Calculated properties

Ag2B2S3Se [C2] (C2 order with 54% unlike pairs) was studied in optB88-vdW (remark: doubtful: it includes the strain energy of another functional's geometry), where its energy relative to the C2 order with 46% unlike pairs equals -0.104 meV/atom.